First-principles data

SrRuSn3 (space group I4mm, #107); GGA-PBEsol; average DOS within approximately ±0.2 eV of the Fermi level 0.708 states/eV per atom